DFT results

Formula & Symmetry & Functional & Result \\
\hline
Li3SbSe3 & R3c & DFT (r2SCAN) & number of electrons in occupied 5s states per Sb atom 1.8; occupied Sb 5s band center relative to the valence band maximum -8.12 eV; number of electrons in occupied 5p states per Sb atom 2.6; number of electrons in occupied 4p states per Se atom 4.9; occupied Se 4p band center relative to the valence band maximum -1.66 eV \\
Sn₂OClF & Cmme, #67 & DFT (r2SCAN) & number of electrons in occupied 5s states per Sn atom 1.8; occupied Sn 5s band center relative to the valence band maximum -4.13 eV; number of electrons in occupied 5p states per Sn atom 1.0; occupied Sn 5p band center relative to the valence band maximum -3.61 eV; number of electrons in occupied 2p states per O atom 5.0; occupied O 2p band center relative to the valence band maximum -3.92 eV \\
Cs₃AcTa₂O₈ & P3̄m1, #164 & DFT (r2SCAN) & number of electrons in occupied 5p states per Cs atom 5.9; occupied Cs 5p band center relative to the valence band maximum -6.46 eV; number of electrons in occupied 6d states per Ac atom 1.1; occupied Ac 6d band center relative to the valence band maximum -2.22 eV; number of electrons in occupied 5f states per Ac atom 0.5; occupied Ac 5f band center relative to the valence band maximum -1.64 eV \\
Ba₂Ca₂BiSbO & I4mm, #107 & r²SCAN+rVV10 & number of electrons in occupied 5p states per Ba atom 6.0; occupied Ba 5p band center relative to the valence band maximum -13.41 eV; number of electrons in occupied 6s states per Bi atom 1.8; occupied Bi 6s band center relative to the valence band maximum -9.75 eV; number of electrons in occupied 6p states per Bi atom 4.9; occupied Bi 6p band center relative to the valence band maximum -1.21 eV \\
La₄Zn₃Bi₈ & I4̄2m, #121 & r²SCAN+rVV10 & number of electrons in occupied 5d states per La atom 2.2; number of electrons in occupied 4f states per La atom 0.2; centroid of the occupied La 4f PDOS (E_F = 0) -1.57 eV; number of electrons in occupied 3d states per Zn atom 10; centroid of the occupied Zn 3d PDOS (E_F = 0) -8.13 eV; number of electrons in occupied 6s states per Bi atom 1.7 \\
Pb₆In₁₀S₂₁ & C2/m, #12 & DFT (r2SCAN) & number of electrons in occupied 6s states per Pb atom 1.9; occupied Pb 6s band center relative to the valence band maximum -6.93 eV; number of electrons in occupied 6p states per Pb atom 1.5; number of electrons in occupied 5s states per In atom 0.9; occupied In 5s band center relative to the valence band maximum -6.08 eV; number of electrons in occupied 5p states per In atom 1.5 \\
Ca2Ir2Al & C2/c & DFT (r2SCAN) & number of electrons in occupied 5d states per Ir atom 8.5; centroid of the occupied Ir 5d PDOS (E_F = 0) -2.21 eV; number of electrons in occupied 3p states per Al atom 2.3; centroid of the occupied Al 3p PDOS (E_F = 0) -2.93 eV \\
C24H16Cd2N14O6 & P-1 & r²SCAN+rVV10 & number of electrons in occupied 4d states per Cd atom 10; occupied Cd 4d band center relative to the valence band maximum -6.69 eV; number of electrons in occupied 2p states per C atom 2.7; occupied C 2p band center relative to the valence band maximum -5.32 eV; number of electrons in occupied 2p states per O atom 4.5; occupied O 2p band center relative to the valence band maximum -3.50 eV \\